First-principles data

Zn6S5Se [Cm, #8], P-for-S substitution (P_S) (site 1 of 5), 1 out of 10 by GGA-PBE => lattice parameter along the a axis 20.24 Å, lattice parameter b 3.872 Å, c 6.738 Å, avg. dopant–NN distance (4 neighbors) 2.328 Å, relative variation of the volume per atom 0.137 %
delafossite copper indium oxide [R-3m, #166], (10-10) surface plane, 5.7 Å thick layer by GGA-PBEsol => work function Φ 5.56 eV
TiCrP [P-62m], (10-10) surface, 22.0 Å film by GGA-PBEsol (remark: doubtful) => N(E) within ~0.2 eV of EF 0.639 states/eV per atom
ruthenium(IV) oxide [P42/mnm, #136], neutral native O interstitial (O_i), in the ruthenium-rich limit, using a cell of 24 atoms by PET-MAD-S 1.6 (machine-learned potential) => E_f 5.07 eV